First-principles data

Formula, System, Functional, Electron effective mass [m_0]
orthorhombic KAlO2, (001) in-plane biaxial strain of -0.8%, HLE16, 0.53